Calculated properties

Compound, Case, Functional, Remark, Stable charge across the gap of Si [e]
Si dangling bond (backed by two O and one Si) with added CH3 near the interface of SiO2 on Si(001) (model 2), "in the amorphous SiO₂, 0.9 Å away from interface 1", r2SCAN, one site in one model; shallow levels aren't counted; a lower structure may be missing; its depth differs with its charge, 0.00
a regular Hf atom (as a self-trapping site) near the interface of HfO2/nitrided SiO2 on Si(001), "0.5 Å into the amorphous SiO2 from interface 3, the second interface of SiO2 with HfO2, at a site bonded to 2 N + 3 O", HISS, one site in one model; shallow levels aren't counted, 0.00
O interstitial close to the Si(001)/HfO₂ interface, "7.1 Å into the amorphous HfO2 from interface 2, the lower (001) face of Si against HfO2, bonded to 2 Hf + 1 O at charge 0, bonded to 3 Hf at charge -2", HSE06, one site in one model; shallow levels aren't counted; includes a wider rearrangement of the stack; its depth differs with its charge, -2
an O vacancy near the interface of Hf0.5Zr0.5O2/SiO2 on Si(001), "0.2 Å into the Si from interface 4, the lower (001) face of Si against SiO2, at a site bonded to 2 Si", HSE06, one site in one model; shallow levels aren't counted, 0.00
a Si dangling bond (backed by two N and one O) with added NH2 near the interface of Si2N2O on Si(001), 3.4 Å into the amorphous Si2N2O from interface 2, HISS, one site in one model; shallow levels aren't counted; a lower structure may be missing; the passivant also bonds to other atoms, 0.00
V_O near the Al₂O₃/Si(001) interface, "0.5 Å into a-Al₂O₃ from interface 2 (lower Si(001)/a-Al₂O₃ interface), site bonded to 1 Al and 1 Si", r2SCAN, one site in one model; shallow levels aren't counted, 0.00
N on Si's site with added H near the interface of Si3N4 on Si(001), 2.1 Å into the Si from interface 1, TASK, one site in one model; shallow levels aren't counted; includes a wider rearrangement of the stack, 0.00
O vacancy with added H and Cl near the interface of Si4O5N2 on Si(001), "in the amorphous Si₄O₅N₂, 0.3 Å away from interface 1", TASK, one site in one model; shallow levels aren't counted; its depth differs with its charge, 0.00